Computed values

rhombohedral BaAuAl$_{2}$ (space group R$\bar{3}$m) | r²SCAN | spontaneous magnetization 0.092 T | P(E$_{F}$) -8 %
monoclinic CrCo$_{5}$ (space group C2/m) | r²SCAN | spontaneous magnetization 0.93 T | P(E$_{F}$) -65 %
tetragonal Rh$_{8}$Sn (space group I4/mmm) | r²SCAN | spontaneous magnetization 0.18 T | P(E$_{F}$) 5 %
orthorhombic Mn$_{2}$Co$_{3}$Zn$_{3}$ (space group Pmmm) | r²SCAN | spontaneous magnetization 1.36 T | P(E$_{F}$) -9 %